{"formula": "Cs3 K1 Rb2 Te6", "sg": "Imm2", "xc": "SevenNet-l3i5 (machine-learned potential)", "remark": "doubtful: it relaxed to a cell whose proportions differ from the given one's by over 8%", "G_VRH [GPa]": 2.83, "isotropic Young's modulus in the Voigt–Reuss–Hill (VRH) scheme [GPa]": 7.47, "Poisson's ratio (Voigt–Reuss–Hill average)": 0.319, "longitudinal sound speed in the polycrystalline material [km s⁻¹]": 1.750, "vt (polycrystal) [km s⁻¹]": 0.903, "elastic-constant Debye temperature TD [K]": 79.26}
{"formula": "C2H10N2OTe3W", "sg": "P21/c", "xc": "rVV10", "G_VRH [GPa]": 7.28, "isotropic Young's modulus in the Voigt–Reuss–Hill (VRH) scheme [GPa]": 19.10, "Poisson's ratio (Voigt–Reuss–Hill average)": 0.312, "longitudinal sound speed in the polycrystalline material [km s⁻¹]": 2.607, "vt (polycrystal) [km s⁻¹]": 1.362}
{"formula": "Ba1 Sb1 Sr1", "sg": "I4/mmm", "xc": "PET-MAD-S 1.6 (machine-learned potential)", "G_VRH [GPa]": 20.66, "isotropic Young's modulus in the Voigt–Reuss–Hill (VRH) scheme [GPa]": 49.98, "elastic modulus C11 [GPa]": 52.24, "elastic modulus C12 [GPa]": 7.65, "elastic modulus C13 [GPa]": 17.28, "elastic modulus C33 [GPa]": 77.46}
{"formula": "S1 Sb2 Te2", "sg": "P2/m", "xc": "SevenNet-0+D3(BJ) (machine-learned potential)", "G_VRH [GPa]": 11.83, "isotropic Young's modulus in the Voigt–Reuss–Hill (VRH) scheme [GPa]": 32.54, "Poisson's ratio (Voigt–Reuss–Hill average)": 0.376}